Calculated properties

Rb3NaAu2P2 in Pm
functional: r2SCAN+rVV10
volume: 28.6 Å³/atom

LiBiMo2O8 in I-4
functional: r2SCAN meta-GGA
volume: 12.8 Å³/atom

AgZn6Al3 in #164
functional: r2SCAN meta-GGA
volume: 15.2 Å³/atom

K2Os3WO12 in #8
functional: r2SCAN meta-GGA
volume: 14.7 Å³/atom